Simulation summary

According to HISS, interstitial H near the interface of HfO2 on In-terminated InP(001) (1.5 Å into the InP from interface 2, the lower cation-terminated (001) face of InP against HfO2, bonded to 1 P at charge +1, bonded to 1 P at charge -1) (remark: one site in one model; shallow levels aren't counted) has a stable charge across the gap of InP of 1 e.
At the hybrid DFT (HSE06) level, a dangling-bond center P2O≡In• near the interface between Al2O3 and an In-terminated InP(001) substrate (0.3 Å into InP from its cation-terminated (001) underside, which forms interface 2 with Al2O3) (remark: one site in one model; shallow levels aren't counted; the defect moves or rebonds away from this site) shows a stable charge across the gap of InP of 1 e.